Computed values

[r²SCAN ΔSCF] InGaZnO4 in the amorphous state, O atom (neighbours Ga at 1.88 Å (which has 4 O), Zn at 1.94 Å (4 O), In at 2.09 Å (4 O), Zn at 2.44 Å (5 O); 3.27 Å from the defect) at interstitial H (charge -1; as H on metal; nearest metals In at 1.8 Å, In at 2.0 Å, Ga at 2.7 Å, Zn at 2.7 Å and Zn at 3.0 Å) (remark: not checked against measurements; a learned potential made the glass; usually not the lowest form at this charge; includes a lasting rearrangement of the glass; without the cell's charged background, about 0.2 eV higher per unit of positive charge): XPS chemical shift ΔEb of the O 1s level relative to its mean in the defect-free film = 0.21 eV
[r²SCAN ΔSCF on HSE06 geometries] SiO2 on the polar faces of 4H-SiC, O atom (bonded to 1 C at 1.48 Å and 1 Si at 1.69 Å with an angle of 120°; 5.1 Å from the defect's centre; 0.6 Å into the amorphous SiO2 from the interface at the C face (000-1) of 4H-SiC) at an O vacancy (charge 0; 1.7 Å into the amorphous SiO2 from the interface at the C face (000-1) of 4H-SiC) in a stack (remark: atoms' shifts narrowly missed their lab check; one small model of the interface): O 1s core-level shift relative to the same atom in the defect-free structure = -0.01 eV
[r²SCAN ΔSCF] amorphous 1:1:2 indium-gallium-zinc oxide, O atom (neighbours Zn at 1.96 Å (which has 4 O), Zn at 2.04 Å (4 O), In at 2.15 Å (6 O), In at 2.15 Å (5 O)), defect-free quenched configuration #6 (remark: not checked against measurements; a learned potential made the glass): XPS chemical shift ΔEb of the O 1s level relative to its mean in the defect-free film = 0.03 eV
[r²SCAN ΔSCF] amorphous 2:2:1 indium-gallium-zinc oxide, O atom (of a hydroxyl; neighbours Zn at 1.98 Å (which has 4 O), In at 2.16 Å (5 O); H at 0.983 Å; 0.98 Å from the defect) at interstitial H (charge -1; as a hydroxyl; nearest metals In at 2.5 Å, Zn at 2.5 Å, In at 2.9 Å, Zn at 3.0 Å and In at 3.2 Å) (remark: a learned potential made the glass; metals trap two of the electrons, and in HSE06 such forms are almost never as stable as charge +1; includes a lasting rearrangement of the glass; without the cell's charged background, about 0.2 eV higher per unit of positive charge): XPS chemical shift ΔEb of the O 1s level relative to its mean in the defect-free film = 0.66 eV